DFT results

At the HSE06 level, ZnNi2Fe [No. 139] shows a calculated band gap of 0.00 eV.

According to r2SCAN, Cu2Ca2Si [No. 15] has a calculated band gap of 0.00 eV.

According to HSE06, Pu2ScBa3O9 [No. 164] has a calculated band gap of 1.38 eV.

At the HSE06 level, K3NaPa2Se6 [C2/m] shows a calculated band gap of 2.10 eV.